First-principles data

wurtzite GaN, Ge–N complex (Ge_{Ga}–N_{i}), charge +1, C1 but nearly Cs symmetry, local vibrational mode: the highest of 4, mainly a stretch of N-N
functional: PBEsol at r2SCAN's lattice
mode frequency (harmonic): 1280 cm-1